DFT results

Compound	Space group	System	Theory	Remark	WF [eV]
Fe3AlGe	R-3m, no. 166	(10-11)-oriented surface, 8.4 Å thin film	HISS	doubtful	4.3
CaMgAu2	P4/mmm, no. 123	(110)-oriented surface, 7.2 Å thin film	r2SCAN+SOC	-	3.2
GaAlGe	F-43m	(110) surface, 11.0 Å film	GGA-PBEsol	doubtful	4.4
SnZnSeTe	-	neutral selenium vacancy (V(Se)) in a sheet, 36 atoms/cell	r²SCAN	doubtful	4.7
TiIrCoSi	F-43m, no. 216	(110)-oriented surface, 8.3 Å thin film	HSE	not the ground state; doubtful: this k-mesh is coarse for a metal	4.6
ZrRhCuIn	-	(110) film, ca. 9 Å thick, outermost copper exchanged for cobalt	DFT-LDA	-	4.0
TaGeSb	P4/nmm, no. 129	(100)-oriented surface, 11.1 Å thin film	HSE	-	4.4
YbHg	Pm-3m, no. 221	(110)-oriented surface, 15.6 Å thin film	HISS	-	3.3
Zr2Ge	-	(100) film, ca. 10 Å thick, outermost zirconium exchanged for titanium	GGA-PBEsol	-	3.6
Sc2ZrN3	P-3m1	(10-10) surface, 5.5 Å film	GGA-PBEsol	-	3.6
Mg5La2Sc	I4/mmm	(100) surface, 12.5 Å film	r²SCAN	doubtful: the cell's symmetry or starting geometry may have kept it from a lower structure	3.4
Ta2WMo3N4	P4mm	(110) surface, 4.2 Å film	r2SCAN+SOC	-	3.4
Cu5Zn2Al	-	(100) film, film thickness ca. 7 Å, Miller indices {110} in the underlying tetragonal lattice, In substitution at the outermost Al positions	r²SCAN	-	4.4
Ba6IrPt	R-3, no. 148	(10-10)-oriented surface, 11.0 Å thin film	GGA-PBEsol	-	2.4
Y2Nb2C3	C2/m, no. 12	(110)-oriented surface, 9.7 Å thin film	optB86b-vdW	-	2.7
RuRh8	-	(100) film, approximately 8 Å thick, {110} in cubic notation, with gold replacing the outermost rhodium	HSE	-	5.2